First-principles data

transition state of the gas-phase abstraction Ir(acac)3 + H → Ir(CH3C(O)CHC(CH2)O)(acac)2 + H2, doublet path; acac: acetylacetonate by ωB97X-D3(BJ) => magnitude of the imaginary frequency 1483 cm-1, total Hirshfeld charge on the first reactant's atoms 0.01 e, net spin population on the first reactant's atoms 0.55
SiHCl2 adsorbed on Si-terminated Mo3Si(110) precovered with 8.9 Si per nm², 1.35 nm² cell by RPBE//rev-vdW-DF2 (remark: the same calculation in rev-vdW-DF2 missed its lab check on clean surfaces) => formation energy (against HCl(g), SiH4(g) and H2(g)) -1.75 eV, change in adsorption energy from the clean surface (positive if weaker) 0.27 eV
amorphous Ga-Zn mixed oxide with a molar Ga-to-Zn ratio of 1:1, Ga atom (bonded to 4 O; 3.65 Å from the defect) at an O vacancy (charge 0; the missing O was bonded to 2 Ga and 1 Zn; nearest metals Ga at 1.5 Å, Ga at 1.6 Å, Zn at 2.3 Å, Zn at 3.3 Å and Ga at 3.6 Å) by r2SCAN (remark: such values missed their lab check; a learned potential made the glass) => quadrupole coupling C_Q of ⁷¹Ga 15.9 MHz, field-gradient asymmetry η 0.56
Pca2₁ HfO2 with 6.25% Ca on cation sites, compensated by vacancies on 3.12% of O sites, (111) film, +2% biaxial strain, Hf30Ca2O62 SQS cell, homogeneous polarization switching via Pbcm with O crossing the cation planes by r²SCAN+rVV10 (remark: this method missed its lab check; real films switch at far lower fields) => intrinsic coercive field from the path's steepest slope (forward) 20.8 MV/cm, intrinsic coercive field from the path's steepest slope (backward) 19.2 MV/cm
initially bare Ag(111), after adsorbing 6.9 O per nm², removal of one surface atom as AgO(g), 0.86 nm² cell by rev-vdW-DF2//r²SCAN+rVV10 (remark: not checked against measurements; a rebuilt layer, which a real surface needn't reach; an upper bound) => removal energy (at the easiest site found, with any ligands taken from the surface) 4.16 eV
amorphous Ga-Zn mixed oxide with a molar Ga-to-Zn ratio of 2:1, Zn atom (neighbours O at 1.87, 1.91, 1.94 and 2.14 Å; nearest metal Ga at 2.76 Å), melt-quench model no. 4, without defects by HSE06 ΔSCF on r²SCAN geometries (remark: not checked against measurements; a learned potential made the glass) => core-level Zn 2p binding-energy shift (relative to its element's mean in the defect-free film) 0.26 eV
monoclinic zirconium oxide, magnesium incorporated on the zirconium sublattice, total magnetic moment 0 μB for q = 0 and 1 μB for q = -1 by HISS (remark: a lower electronic state was found; one charge is never the lowest (negative U); one vibration describes it poorly; the host also self-traps holes; such barriers missed their lab check, and real ones can be far lower) => classical capture barrier from the configuration-coordinate curves (hole capture at charge -1) 0.65 eV
trinickel silicide in #221, lanthanum incorporated on the nickel sublattice, rich limits from the elemental reference phases or the onset of spontaneous vacancy formation, neglecting secondary compound phases by r2SCAN (remark: not checked against measurements) => solution energy (Ni-rich, La from bulk La) 4.46 eV, solution energy (Si-rich, La from bulk La) 3.88 eV
H_i defect in amorphous Ga-Sn oxide, cation ratio Ga:Sn = 1:1, 12 potential electron traps sampled, Fermi level at the conduction band bottom by r2SCAN (remark: a learned potential made the glass; not checked against measurements) => share of sites whose stable charge is +1 100 %
In-Ga-Zn oxide (amorphous, 5:1:6 metal atomic ratio), Zn atom (with a share of the trapped electrons; neighbours O at 1.93, 2.01 and 2.09 Å; nearest metal In at 2.62 Å; 4.12 Å from the defect) at interstitial H (charge -1; as a hydroxyl; nearest metals Ga at 2.4 Å, In at 2.5 Å, Ga at 2.5 Å, Zn at 2.6 Å and Zn at 2.6 Å) by HSE06 ΔSCF on r²SCAN geometries (remark: not checked against measurements; a learned potential made the glass; it may ionize in a larger cell; metals trap two of the electrons, and in HSE06 such forms are almost never as stable as charge +1; includes a lasting rearrangement of the glass; without the cell's charged background, about 0.2 eV higher per unit of positive charge) => core-level Zn 2p binding-energy shift (relative to its element's mean in the defect-free film) -0.43 eV
hydroxylated bixbyite In2O3(111), with 3.4 bridging OH per nm², reaction O-H* + Ti(OiPr)4 → O-Ti(OiPr)3* + iPrOH (first ligand exchange), 1.78 nm² cell by r²SCAN+rVV10 (remark: a more strongly bound state lies off this path) => zero-point correction to the activation barrier (from the adsorbed state) 0.01 eV, zero-point correction to the adsorption energy before reaction 0.00 eV
solid-phase BNH3F3, molecular solid, SG Pbca, 8 f.u./cell by rev-vdW-DF2 => density 1.938 g/cm³, shortest lattice constant 7.918 Å, middle lattice constant 7.964 Å, longest lattice constant 9.224 Å, lowest optical phonon wavenumber at Γ 53 cm-1
Rh-doped Pd(111) (one substitutional dopant, site 4.5 Å below the surface) by RPBE on rescaled rev-vdW-DF2 geometries (remark: the same calculation in rev-vdW-DF2 missed its lab check on pure metals) => substitution energy (Rh taken from solid Rh, Pd returned to solid Pd) 0.28 eV
divanadium nitride in #162, interstitial boron, P_B2H6 = P_H2 = 1 bar, solid solution only, compounds not considered by r2SCAN (remark: not checked against measurements; the lowest interstitial has a host atom off its site, which may take a high barrier to reach; in the undisturbed crystal it would dissolve less, bind to vacancies more strongly and perhaps move faster) => log10 of the solubility in B atoms per host atom (100 °C) -3.0
MoS2, 6 layers, stacking sequence AbA/BcB/CaC/AbA/CaC/AbA, stacking written from the bottom layer up, anion sites capitalized by optB86b-vdW (remark: not checked against measurements) => mean electrostatic potential at layer 2's atoms minus layer 1's (from the bottom) -50.3 mV, mean electrostatic potential at layer 3's atoms minus layer 2's (from the bottom) -59.3 mV, mean electrostatic potential at layer 4's atoms minus layer 3's (from the bottom) -57.9 mV, mean electrostatic potential at layer 5's atoms minus layer 4's (from the bottom) 56.5 mV, mean electrostatic potential at layer 6's atoms minus layer 5's (from the bottom) -65.3 mV
ferroelectric o-phase (Pca21) Hf0.5Zr0.5O2 (001) layer between two grounded Mo (110) contacts, 8 cation planes thick, ordered alloy, bcc Mo strained to fit the film, abrupt single-domain model, polarization counted from cubic fluorite, with Ti in place of the metal of the electrode's first plane at its top interface, polarized away from the top interface, at the interface that the polarization points toward by r²SCAN+rVV10 (remark: not checked against measurements) => distance from the film's outermost cations to the electrode's first plane 2.55 Å, buckling of the electrode's first plane 0.36 Å, Bader charge of the nearer half of the electrode 0.14 e/nm², mean Bader charge of the film's outermost O -1.26 e, greatest height of the film's O beyond its outermost cations 1.12 Å